Computed values

Within DFT-r2SCAN, CaMgGe [Pnma, no. 62] is found to have a density of 3.28 g/cm³ and a cohesive energy of 3.22 eV/atom.
Within r2SCAN+rVV10, CsCuPoTe2Se [P212121] is found to have a density of 6.09 g/cm³ and a cohesive energy of 2.96 eV/atom.
Within DFT-r2SCAN, Mn2GaC [P63/mmc, no. 194] is found to have a largest atomic moment of 2.40 μB, a magnetisation of 0.00 T, a size of the spin polarisation at Fermi level of 0.00 % and a lead of parallel spins over the best other order of -32 meV per magnetic atom.
MgZnNiPtS4 [P-1, no. 2] was studied in r2SCAN+rVV10, where its energy of formation equals -0.84 eV per atom.
Mn2Al2O7 [P-1] was studied in DFT-r2SCAN, where its shear modulus equals 140 GPa and its Young's modulus equals 351 GPa.
Within DFT-r2SCAN, Sc3VO [P4/mmm] is found to have a shear modulus of 58 GPa and a Young's modulus of 146 GPa.
B3N3I2 [C2, no. 5] was studied in the RPA on formation and cohesion (on r2SCAN's orbitals), where its formation energy by the RPA equals -0.96 eV per atom and its cohesive energy by the RPA equals 5.14 eV per atom.
Within diffusion Monte Carlo on cohesion (with LDA's fixed nodes), Mg3PN [Pm-3m, no. 221] is found to have a cohesive energy by diffusion Monte Carlo of 3.37 eV per atom.
NaSrNbVO6 [P21] was studied in DFT-r2SCAN, where its largest atomic moment equals 0.66 μB, its magnetisation equals 0.00 T and its lead of parallel spins over the best other order equals -30 meV per magnetic atom.
TcN [P4/mbm] was studied in DFT-r2SCAN, where its volume equals 10.9 Å³ per atom.
Within r2SCAN+rVV10, In2AlTe3 [C2/m, no. 12] is found to have a density of 5.15 g/cm³, an energy above competing phases of 27 meV/atom and a cohesive energy of 3.18 eV/atom.
Within r2SCAN+DMFT at 600 K, paramagnetic, VP2O6 [C2/c] (double counting: following, bands: r2scan, kelvin: 600) is found to have a gap of the paramagnet by DMFT of 4.0 eV, a paramagnet's largest lasting local moment along one axis by DMFT of 3.00 μB and a largest instantaneous local moment along one axis by DMFT of 3.01 μB.
CuCoF3 [P-1, no. 2] was studied in r2SCAN+U, where its density equals 5.07 g/cm³, its energy above competing phases equals 38 meV/atom and its states at Fermi level equals 0.06 per eV per atom.
Within G0W0@r2SCAN, before the exciton, TlTiF5 [Pnma, no. 62] is found to have a calculated band gap by G0W0, before the exciton of 7.17 eV.
Ag2TiSnO6 [P2, no. 3] was studied in r2SCAN+rVV10, where its volume equals 12.4 Å³ per atom.
Within r2SCAN+rVV10, Mg3WP4 [Pca21, no. 29] is found to have a density of 4.57 g/cm³, an energy above competing phases of 183 meV/atom and a cohesive energy of 3.99 eV/atom.